Q: What does DFT (r2SCAN) give for Co2ZrTl (space group Fm-3m)?
A: The maximum local moment m_max is 1.51 μ_B, the spontaneous magnetization is 0.00 T, the magnitude of the spin polarisation P at the Fermi energy is 0.0 % and the magnetic energy difference ΔE = E_other − EFM (lowest-energy other order) is -119 meV per magnetic atom.

Q: What does PBEsol+DMFT at 600 K give for LiNiCrO3 (space group C2/m) (double counting: following, kelvin: 600)?
A: The relative DMFT spectral weight of the magnetic ions at the poorer gap edge (taken as 0 for no gap or a gap set by a wide band) is 60 % and the average long-lived magnetic moment of the Cr atoms from DMFT is 2.9 μ_B.